Simulation summary

Compound & Space group & Functional & Plasma energy [eV] & rms Fermi velocity ⟨v_F²⟩^(1/2) [×10⁵ m/s] & λ × ρ0 [×10⁻¹⁶ Ω m²] & ħω_p,min [eV] & Drude plasma energy (maximum over directions) [eV] & ρλ along the most favorable axis [×10⁻¹⁶ Ω m²] \\
\hline
BiYbLi & Pnma & r2SCAN+rVV10 & 0.87 & 2.07 & 156 & 0.74 & 0.98 & 132 \\
In2PtLa & Cmcm & DFT-r2SCAN & 3.42 & 3.92 & 18.8 & 3.11 & 3.90 & 15.4 \\